Calculated properties

Calculations on Na2SiO2(OH)2·4H2O in P-1, No. 2 with r2SCAN+rVV10 yield an elastic constant C45 of 0.0 GPa, an elastic constant C46 of 0.1 GPa and an elastic constant C56 of 0.0 GPa.
Calculations on NiPd4 intermetallic in I4/mmm, No. 139 with r2SCAN yield a real part of the relative permittivity at 633 nm of -16 and an ε″(633 nm) of 18.